Calculated properties

compound  symmetry  case  theory  remark  result
alpha-gallium nitride  -  F–Mn defect pair (F_{i}–Mn_{Ga}), charge -1, spin 2, about Cs symmetry, nucleus: Ga with 4 N at 1.94 to 1.96 Å, 3.2 Å from the atom with the most spin  HSE06  the isotropic part lacks core polarization  smallest-magnitude principal value of the ⁶⁹Ga hyperfine tensor 15.6 MHz; gallium-69 hyperfine parameter along the principal axis of second-strongest coupling 15.7 MHz; largest-magnitude principal value of the ⁶⁹Ga hyperfine tensor 19.2 MHz
AlSb (F-43m) with Ge on 3.12% of the Al sites (5.4×10²⁰ cm⁻³)  -  periodic array of neutral dopants, at the undoped r2SCAN+rVV10 lattice, no spin-orbit coupling  LAK on r2SCAN geometries  not checked against measurements  calculated mean energy of the in-gap dopant band (majority spin, VBM = 0) 1.15 eV; calculated minimum energy E_min of the impurity-derived majority-spin gap states (vs. VBM) 0.79 eV; calculated upper edge of the majority-spin impurity band in the gap, measured from the valence band maximum 1.26 eV; proportion of majority-spin in-gap impurity band states occupied by electrons 95 %; fraction of the majority-spin in-gap impurity band localized on Ge 20 %; proportion of the impurity-induced majority-spin gap states on the germanium atom's nearest neighbours 51 %
intermetallic OsAl  Pm-3m  Mo diffusion via vacancies, Mo on an Os site next to an Os vacancy, the lowest-energy complex having Mo shifted to Al's site, μ limits set by elemental references or spontaneous vacancies, other phases excluded  optB86b-vdW on r2SCAN geometries  the same calculation in r2SCAN missed its lab check; an upper bound; diffusion in real samples may be far faster  Q with thermal equilibrium vacancies (Os-rich limit) 3.96 eV; Q with thermal equilibrium vacancies (Al-rich limit) 3.22 eV
O monovacancy close to the am-SiO2/beta-Ga2O3(-201) heterointerface  -  site with 4 Ga nearest neighbours, 6.1 Å into β-Ga2O3 from interface 2  HSE06  one site in one model; not converged with the cell's size; an unsure charge correction; this method missed its lab check  (+2/0) CTL referenced to the VBM of β-Ga2O3 3.05 eV; transition level below conduction band of β-Ga2O3 (+2/0) 1.14 eV; trap energy E_T − E_V for the +2/0 transition, with respect to the a-SiO2 valence band 3.46 eV; depth of the (+2/0) defect level below the conduction band edge of amorphous SiO2 4.01 eV
polar orthorhombic (Pca21) Hf0.5Zr0.5O2 with Y on 3.12% of the cation sites and F on 1.56% of the anion sites  -  zero stress, single Zr16Hf15YO63F SQS, lowest-energy unconstrained switching path found, 32 f.u. reversed  HSE06 on r2SCAN+rVV10 geometries  not checked against measurements  polarization switching barrier 65.3 meV per formula unit
diamond cubic silicon  -  Te–Se defect pair (Te_{Si}–Se_{Si}), charge +2, atom: Se with 3 Si at 2.40 Å, part of the defect  PBEsol ΔSCF on r2SCAN geometries  such values missed their lab check, which had only other elements; one k-point can split like atoms by about 0.3 eV; less sure, as charge may have moved towards the hole  ΔE_B(Se 3d) relative to Se_Si (q = 0) 0.32 eV
gas-phase proton-transfer reaction B(CH3)3 + PH3 → CH3B(CH3)PH2 + CH4  -  -  ωB97M-V//ωB97X-D3(BJ)  this method missed its lab check on activation energies  ΔH‡(298 K) relative to separated reactants on the singlet surface 118.7 kJ/mol
a-In–Ga–Zn–O with cation ratio In:Ga:Zn = 3:1:2  -  In atom (bonded to 5 O and 1 H; to 6 O without the defect; 2.08 Å from the defect) at an O vacancy with one H 3.3 Å away (charge -1; as H on metal; the missing O was bonded to 3 In and 1 Zn; the metals nearest to the vacant site are In at 1.7 Å, In at 2.1 Å, In at 2.5 Å, In at 2.7 Å and Zn at 3.7 Å)  r²SCAN  such values missed their lab check, which had only other elements; a learned potential made the glass; it may ionize in a larger cell; metals trap two of the electrons, and in HSE06 such forms are almost never as stable as charge +1  ¹¹⁵In quadrupolar coupling constant C_Q -174 MHz; quadrupolar asymmetry parameter η_Q 0.89
the reaction Ni(tmeda)Cl2* → Ni(tmeda)Cl* + Cl* on Ni/Si-terminated NiSi(111) precovered with 2.6 H per nm²  -  1.54 nm² cell, tmeda: tetramethylethylenediamine  harmonic transition-state theory on RPBE//rev-vdW-DF2  any barrier to entering the layer is left out; may be too fast, as any rise to the separated fragments isn't counted; may be bound too weakly, as this method favours another spin  log₁₀ of the reaction probability per gas-surface collision at 300 °C, without blocking by the layer -5.8
intermediate in the aqueous cleavage of the Si-O bond of Si(OH)3-OSi(NH2)3 (a cluster model of silicon oxynitride) by H3PO4  -  3 further explicit waters, etchant at 1 mol/L, associative path; at this point: adduct  ωB97M-V/SMD//B3LYP-D4  -  Wiberg bond index of the Si–O bond to the leaving group 0.65; IAO partial charge of the central Si 1.87 e; IAO atomic charge on the departing O atom -1.01 e
rutile (titanium dioxide)  -  Tc at the Ti position (Tc_{Ti}), total magnetic moment 0 μB for q = +3 and 1 μB for q = +2  HISS  depends on the cell's size; the host also self-traps holes; such values missed their lab check  photon energy of vertical emission on hole capture at charge +2, if radiative 0.11 eV; vertical absorption energy for exciting a valence band electron to the defect at charge +3 2.12 eV
clean InN(000-1)-(2×2) with In adatoms  -  reaction NH3(g) → NH2* + H* (dissociative adsorption; NH2 goes to the In adatom and H to the N rest atom) at an adatom and the nearest rest atom (bare In and bare N), surface supercell of 1.30 nm²  r2SCAN+rVV10  -  N-In bond length of the newly formed bond in the product 2.06 angstrom; H-N bond length of the newly formed bond in the product 1.02 angstrom
individual Pd adatom at the Ir(111) B-step with triangular microfacets  -  -  PBEsol  the same calculation in r2SCAN+rVV10 missed its lab check on barriers  upper-terrace diffusion barrier (hopping) 0.212 eV; edge-diffusion activation barrier at the lower step edge (hop mechanism) 0.699 eV; step-descent barrier by hopping, from the upper step edge 0.547 eV; Schwoebel barrier for hopping over the step edge (descent saddle less terrace saddle) 0.259 eV
Mg/Ta co-substituted Pca2₁ ZrO2 (Mg on 6.25% of cation sites, Ta on 12.5% of cation sites)  -  0 GPa, one Zr26Ta4Mg2O64 quasirandom supercell, spatially uniform +P to −P switching, cross-plane oxygen motion through Pbcm  r2SCAN+rVV10  -  average anion displacement during polarization switching, measured against the cations 0.714 angstrom; average effective charge carried by an anion during switching -2.02 e
hydroxylated m-HfO2(001) slab with 7.6 bridge-bonded OH per nm² of surface  -  surface Hf atom (bonded to 6 O, and to Cl of the adsorbate; 1.1 Å below the adsorbate-free surface's top heavy atom; one of 2 alike) beside intact adsorbed HfCl4, adsorbate coverage of 0.95 per nm²  HSE06 ΔSCF on r2SCAN+rVV10 geometries  its lab check passed, but had no case like this; partly dissociated, with a bond stretched by over 18%; less sure for a transition metal in a compound  Hf 4f7/2 CLS relative to the substrate component -0.05 eV
2-electron reduction of aqueous [AsO2(HPO4)(OH)]²⁻, with uptake of 2 H⁺, to [As(PO4)(OH)2]²⁻ and H2O  -  ligand, in any protonation state: phosphate  ωB97M-V/C-PCM//B3LYP-D4 with no outer waters  the same calculation in ωB97M-V/SMD missed its lab check  standard electrode potential vs SHE 0.43 V
YF3 (010)  -  ligand transfer F* + Si(CH3)4 → CH3* + SiF(CH3)3, which hands CH3 to a top Y atom (originally bonded to 8 F), cell area 1.66 nm²  r2SCAN+rVV10  this method missed its lab check on barriers  E_a from the adsorbed state 2.25 eV; energy of the transition state relative to the isolated reactants 1.81 eV; reverse barrier height referenced to the adsorbed products 1.31 eV; overall barrier including desorption (largest rise from any state to a later one) 2.25 eV
dissociation of RhO(chd)* into RhO* and chd* on Rh(211)  -  chd: 1,3-cyclohexadiene  harmonic transition-state theory on rev-vdW-DF2  this method missed its lab check on barriers; an adsorbate's ring lies on the surface, and has nearly left its metal; the barrier may be too low, as DFT didn't follow the whole path  log10 of the forward rate constant in s⁻¹ at 200 °C 11.2; log10 of the forward rate constant in s⁻¹ at 300 °C 11.4; log10 of the forward rate constant in s⁻¹ at 400 °C 11.6
reaction Ti(N(CH3)2)2Cl2* → Ti(N(CH3)2)2Cl* + Cl* on Al-terminated Al3Ti(110) precovered with 8.6 C per nm²  -  A = 1.4 nm²  rev-vdW-DF2  this method missed its lab check on clean surfaces' barriers; the surface itself rearranges; the layer rearranges into a lower form than its reference; it may split as it lands; the layer has a lower arrangement that the search missed; the barrier may be too high, as the path starts above the reactants' lowest state; counts from the reactant's rearranged layer; may include a further rebuilding of the surface; the barrier may be too low, as DFT didn't follow the whole path  activation energy from the adsorbed reactant 0.54 eV
hydroxylated alpha-Al2O3 (0001) surface with 15.3 bridging OH groups per square nanometre  -  reaction O-Co(C5H5)* + H2O → O-Co(OH)* + CpH (co-reactant's ligand exchange; following O-H* + CoCp2 → O-Co(C5H5)* + CpH; the grafted Co is bonded to one O and two OH of the surface), surface supercell of 1.37 nm²  transition-state theory on ωB97M-V//r2SCAN+rVV10  r2SCAN+rVV10 missed its lab check on barriers; a higher saddle may lie on the way; the products lie above the transition state; the reference surface isn't in its lowest form; the reference surface relaxed to a lower form; the surface rearranged as it relaxed  log10 of the number of barrier crossings per second per free site from the gas at 1 Torr, 100 °C -7.3; log10 of the number of barrier crossings per second per free site from the gas at 1 Torr, 200 °C -5.4; log10 of the number of barrier crossings per second per free site from the gas at 1 Torr, 300 °C -4.1; log10 of the number of barrier crossings per second per free site from the gas at 1 Torr, 400 °C -3.1; common logarithm of the rate constant in s⁻¹ for the adsorbed reactant to cross the barrier at 100 °C -4.7; common logarithm of the rate constant in s⁻¹ for the adsorbed reactant to cross the barrier at 200 °C -1.1
HfZrO4  Pc  W on Hf's site next to interstitial H, polar orthorhombic phase, Hf and Zr in alternate (001) planes, charge 0, spin 1/2, about C1 symmetry, nucleus: O with 1 H at 2.08 Å, 1 W at 2.12 Å, 2 Zr at 2.14 to 2.32 Å and 1 Hf at 2.15 Å, 2.12 Å from the atom with the most spin  r2SCAN on HSE06 geometries  -  ¹⁷O NQCC -3.68 MHz; Voronoi atomic spin population ρ 0.022 electrons
tetragonal PTO  -  Au at the Ti position (Au_{Ti})  r2SCAN with HSE06 band edges  spin-orbit coupling matters here, and is left out; less sure for a partly filled d or f shell; a charge may not be stable; the host's gap is unsure  (1+/0) level relative to the valence band maximum 0.34 eV; (1+/0) level's depth below the conduction band minimum 2.72 eV; (0/1−) level relative to the valence band maximum 0.43 eV; (0/1−) level's depth below the conduction band minimum 2.62 eV
tungsten carbide  P-6m2  V dissolved, Δμ_i ≤ 0 and vacancy E_f ≥ 0 as the only bounds on the rich limits, no limits from other compounds  optB86b-vdW on r2SCAN geometries  the same calculation in r2SCAN missed its lab check  activation energy for W-vacancy-mediated diffusion at equilibrium under W-rich conditions, referenced to the most stable site 10.11 eV; activation energy for W-vacancy-mediated diffusion at equilibrium under C-rich conditions, referenced to the most stable site 9.62 eV
α-cristobalite SiO2(101) slab bearing 4.9 single silanols (≡Si-OH) per square nanometer of surface  -  band of the rock of CH3 bonded to Si (mixed with the antisymmetric Si-C stretch of CH3 bonded to Si; the 3rd highest in wavenumber of 3 such; 2 modes per cell) at the reacting site before the step O-SiMe3* + AlMe2(OiPr) → O-AlMe(OiPr)* + SiMe4 (earlier: SiMe3(NMe2) binds at O-H and loses NMe2 as HNMe2), simulation cell of 1.6 nm²  rev-vdW-DF2  not checked against measurements  surface-normal component of the infrared intensity per cell 0.5 km/mol